Calculated properties

At the r2SCAN+rVV10 level, an isolated slab with 4 metal-atom layers built from bulk ferroelectric Pca21 Hf₀.₅Zr₀.₅O₂ in the (010) orientation (polarization along the c axis, alternating Hf/Zr layers, coverage of 2 H₂O per 27 Å² on each surface) (remark: this method missed its lab check) shows a surface energy σ (mean of both faces, relative to the crystal and free H2O at 0 K) of -0.14 J m⁻².